## the reaction MoI4* + SiI3* → MoI3* + SiI4* on Mo/Si-terminated tetragonal MoSi2(110)
optB88-vdW//rev-vdW-DF2 results
remark: the same calculation in rev-vdW-DF2 missed its lab check; close to its periodic image, so may depend on the cell's size; no saddle was found on the path; the top lies below the separated reactants or products
activation energy along the proposed path, from separately adsorbed reactants: 0.88 eV